{"compound": "wurtzite GaN", "space_group": "P63mc", "system": "In on Ga's site next to Mn on Ga's site, charge 0, spin 2, about Cs symmetry, nucleus: Ga with 4 N at 1.93 to 1.96 Å, 3.23 Å from the atom with the most spin, mean of 2 alike", "method": "DD-PBE0 on HSE06 geometries", "remark": "the isotropic part lacks core polarization", "A_iso(⁶⁹Ga) [MHz]": 18.7, "⁶⁹Ga anisotropic hyperfine parameter b (A∥ = a + 2b) [MHz]": 1.41}